Simulation summary

Compound; Symmetry; System; Functional; Remark; Result
GaSb-I; -; Cr dopant on a Ga site, most stable configuration of each charge state; HSE; "a charge isn't stable at this strain; not checked against measurements"; ΔEf at +2% biaxial strain in the (001) plane, lowest-energy defect orientation, q = 0 -94 meV
MgO; Fm3̄m, #225; complex formed by H at an interstitial site and a Ga dopant on a Mg site, most stable configuration of each charge state; HSE; "it may have changed its form; not checked against measurements"; ΔEf at +2% biaxial strain in the (001) plane, lowest-energy defect orientation, q = 0 -404 meV
bixbyite In₂O₃; Ia3̄, #206; complex formed by a Mo dopant on an In site and an Al dopant on an In site, most stable configuration of each charge state; HSE; "the supercell may bias an open shell's anisotropy; a charge isn't stable at this strain; not checked against measurements"; ΔEf at +2% biaxial strain in the (001) plane, lowest-energy defect orientation, q = +1, EF = E_VBM 341 meV
bixbyite Y₂O₃; -; complex formed by a Ge dopant on an Y site and a Ge dopant on an Y site, most stable configuration of each charge state; HSE; "it may have changed its form; not checked against measurements"; ΔEf at +2% biaxial strain in the (001) plane, lowest-energy defect orientation, q = -2, EF = E_VBM -468 meV